Simulation summary

| formula | symmetry | system | functional | surface energy [J/m2] |
|---|---|---|---|---|
| CoGe (0001) surface | #189 | no spin | DFT (r2SCAN) | 1.65 |